First-principles data

[r2SCAN meta-GGA] InB4P5 in Cm, In_P^0 center (next to 3 B), periodic cell with 30 atoms: mean radial shift ⟨Δr⟩ of the defect's first neighbours (negative if inward) = 0.280 angstrom, maximum host-atom displacement Δr_max = 0.330 angstrom
[r2SCAN meta-GGA] Ti2PBi (11-20) in P6_3/mmc, 5.4 Å thick: E_surf = 1.41 J/m^2
[HISS] Zr2AlFe7Au2 intermetallic in Cmm2, near pair (remark: doubtful: it includes the strain energy of another functional's geometry): binding energy Eb of the defect pair (negative for attraction) = 0.520 eV
[r2SCAN+rVV10] Ir2Co intermetallic in C2/m, (100) surface plane, 9.3 Å thick: average DOS within approximately ±0.2 eV of the Fermi level = 0.999 states/eV per atom, spin polarisation of the electronic states near the Fermi level = -16.22 %, largest atomic spin magnetic moment = 2.150 Bohr magnetons
[GGA-PBEsol] calcium gold copper germanide (CaAuCuGe2) in I-4m2, (100) surface plane, 4.2 Å thick: work function = 3.71 eV
[GGA-PBEsol] calcium rhodium gallium germanide (Ca3RhGa3Ge2) in P-62m: bulk modulus B0 = 71 GPa
[GGA-PBEsol] TaRu2In intermetallic in P4/mmm, Pb_In center, 1/8 substitution: calculated ε(lowest unoccupied) − ε(highest occupied) = 0.000 eV
[vdW-DF3-opt1] CaLaZnIn in F-43m, (110) surface, 10.7 Å film (remark: doubtful): average DOS within approximately ±0.2 eV of the Fermi level = 0.692 states/eV per atom
[r2SCAN meta-GGA] strontium zinc antimonide (Sr2ZnSb2) in Ibam: cell volume per atom = 32.1 A^3/atom
[HSE06 hybrid DFT] bismuth indium sulfide (BiIn3S6) in P2_1/m (remark: doubtful: it includes the strain energy of another functional's geometry): E_f = -0.58 eV/atom
[HSE06 hybrid DFT] PdAgZn2 in P4/mmm, (110) surface, 8.0 Å film (remark: doubtful: it includes the strain energy of another functional's geometry): E_surf = 1.06 J/m^2
[r2SCAN+D3(BJ)] TiSnSSe3 in Pm, atomically thin sheet, 2 layers thick: calculated energy band gap = 0.00 eV
[DFT-LDA] scandium sulfide (Sc3S2) in R-3c, (0001) surface plane, 11.7 Å thick: calculated energy band gap = 0.00 eV
[HSE06+D3] In3Ga3SeTe5 in Cm, sheet, 1 layer: calculated energy band gap = 2.08 eV
[r2SCAN meta-GGA] La3TiPd12 intermetallic in P4/mmm, V_Pd^0 center (site 3 of 5), periodic cell with 32 atoms: mean radial shift ⟨Δr⟩ of the defect's first neighbours (negative if inward) = 0.002 angstrom, maximum host-atom displacement Δr_max = 0.039 angstrom
[r2SCAN meta-GGA] Zr2In intermetallic in P6_3/mmc, V_Zr^0 center (14-fold site), Zr-rich limit, 36-atom supercell: formation enthalpy = 1.74 eV
[PET-OMat-S (machine-learned potential)] Pd5CuGa6 intermetallic in Cmmm: cell volume per atom = 15.0 A^3/atom
[r2SCAN meta-GGA] TiTa2NiAl8 in Fmmm: average DOS within approximately ±0.4 eV of the Fermi level = 0.445 states/eV per atom
[r2SCAN meta-GGA] Sc5SeS5 (010) in P-1, 5.5 Å thick: average nearest-neighbor distance = 2.534 angstrom, geometric slab thickness excluding atomic radii = 3.943 angstrom, shortest interatomic distance = 2.411 angstrom
[r2SCAN+D4] lithium chloride (101) in P4_2/mnm, 10.1 Å thick: CBM depth below vacuum = 1.28 eV
[PET-OMat-S (machine-learned potential)] Fe4Co4Pt intermetallic in Imm2: θD from elastic constants = 309.7 K
[GGA-PBEsol] AgCu2Al4 intermetallic in I4mm, Mn_Cu center (next to 8 Al and 4 Cu), 1/10 substitution: average DOS within approximately ±0.4 eV of the Fermi level = 0.410 states/eV per atom, spin polarisation of the electronic states near the Fermi level = -5.52 %, net magnetic moment of the simulation cell (spin only) = 1.518 Bohr magnetons, largest atomic spin magnetic moment = 1.425 Bohr magnetons
[HISS] BaSrZnAl intermetallic in R3m, La_Sr center, 1/7 substitution: average DOS within approximately ±0.4 eV of the Fermi level = 0.752 states/eV per atom
[r2SCAN meta-GGA] Ti5Mo3 in Pmm2, Mn substituting for Ti (site 1 of 4), 1 in 20: substitutional energy = 0.49 eV
[HISS] MgZnS2 in Pnma: calculated energy band gap = 4.25 eV
[PET-OMAD-S (machine-learned potential)] RuCu5 intermetallic in C2/m: bulk modulus B0 = 175 GPa
[r2SCAN+D3(BJ)] YCu2Sb2S2O4 in I4/mmm, Sb_Cu^0 center, 44-atom supercell, referenced to the pure elements: formation enthalpy = 1.60 eV
[r2SCAN meta-GGA] Ru2CoAl2 intermetallic in I4/mmm, (001) surface plane, 14.0 Å thick: work function = 3.31 eV
[PBEsol+D3(BJ)] SrS2O6 in R3: average electron effective mass = 0.87 m0
[DFT-LDA] Bi2O2ClBr in P4mm, Cd substituting for Bi (site 2 of 2), 1 in 8: substitutional energy = 2.14 eV
[HSE06 hybrid DFT] La3Co2Ga3 intermetallic in C2/m, (010) surface plane, 10.9 Å thick: average DOS within approximately ±0.2 eV of the Fermi level = 0.544 states/eV per atom
[r2SCAN meta-GGA] Ba3In5 intermetallic in P6_3/mmc, Ga_In center (3-fold site), 1/20 substitution: substitutional energy = 0.23 eV